Within DFT-LDA, CsCl-type CsBr (Pm-3m) (-2.4% biaxial strain in the (110) plane) is found to have a minimum optical phonon frequency ω_min at the Γ point (imaginary modes negative) of 80.59 cm⁻¹.
Within GGA-PBE, orthorhombic ZnSiN2 (Pna21) (+2% biaxial strain in the (010) plane, other dimensions held) is found to have a minimum optical phonon frequency ω_min at the Γ point (imaginary modes negative) of 133.8 cm⁻¹, an average high-frequency dielectric constant of 5.252 and a mean long-wavelength refractive index of 2.292. Measurements on ZnSiN2 (Pna21) find a refractive index of 2.179 (film, at 676.4 nm, in the basal plane, TE min guided mode, assumed to be n_x).
Within GGA-PBE, Cd1 Mg1 S2 (P3m1) is found to have a minimum optical phonon frequency ω_min at the Γ point (imaginary modes negative) of 64.88 cm⁻¹, an average high-frequency dielectric constant of 4.896 and a mean long-wavelength refractive index of 2.213.
Cl6 Te1 Tl2 (Fm-3m) (+2% uniaxial strain along [001], other dimensions held) was studied in PET-MAD-S 1.6 (machine-learned potential), where its minimum optical phonon frequency ω_min at the Γ point (imaginary modes negative) equals -44.96 cm⁻¹.
Mo1 Nb1 Si4 (Cmmm) was studied in PET-OMat-S (machine-learned potential), where its minimum optical phonon frequency ω_min at the Γ point (imaginary modes negative) equals 178.2 cm⁻¹.
hcp Pb (P63/mmc) was studied in r²SCAN, where its minimum optical phonon frequency ω_min at the Γ point (imaginary modes negative) equals 19.75 cm⁻¹.
Within PET-MAD-S 1.6 (machine-learned potential), Li3In (I4/mmm) is found to have a minimum optical phonon frequency ω_min at the Γ point (imaginary modes negative) of 178.1 cm⁻¹.
Ge1 Si3 (P3m1) (-3% biaxial strain in the (0001) plane) was studied in r²SCAN, where its minimum optical phonon frequency ω_min at the Γ point (imaginary modes negative) equals 93.17 cm⁻¹.
Within vdW-DF-cx, Ir1 Rh1 (P4/mmm) (-0.75% biaxial strain in the (001) plane) is found to have a minimum optical phonon frequency ω_min at the Γ point (imaginary modes negative) of 173.8 cm⁻¹.
Within SevenNet-0 (machine-learned potential), Co1 Mn1 Pd1 (P3m1) is found to have a minimum optical phonon frequency ω_min at the Γ point (imaginary modes negative) of 105.7 cm⁻¹.
Al2 In1 N4 Sc1 (I-4) was studied in MACE-MPA-0 (machine-learned potential), where its minimum optical phonon frequency ω_min at the Γ point (imaginary modes negative) equals 172.6 cm⁻¹.
C1 Hf6 N5 (C2/m) was studied in PET-OMAD-S (machine-learned potential), where its minimum optical phonon frequency ω_min at the Γ point (imaginary modes negative) equals 117.5 cm⁻¹.
Within rev-vdW-DF2, As2Te2S (R3m) is found to have a minimum optical phonon frequency ω_min at the Γ point (imaginary modes negative) of -30.70 cm⁻¹.
Within MACE-MPA-0+D3(BJ) (machine-learned potential), brucite (MgH2O2) (+4.5% shear strain between [0001] and [1-100]) is found to have a minimum optical phonon frequency ω_min at the Γ point (imaginary modes negative) of 277.5 cm⁻¹.
C2 Si1 Ti1 (P63mc) (+1.6% biaxial strain in the (11-20) plane, other dimensions held) was studied in GGA-PBE, where its minimum optical phonon frequency ω_min at the Γ point (imaginary modes negative) equals 84.31 cm⁻¹.
Within GGA-PBEsol, Au3Cu (Pm-3m) (-1% uniaxial strain along [001]) is found to have a minimum optical phonon frequency ω_min at the Γ point (imaginary modes negative) of 86.31 cm⁻¹.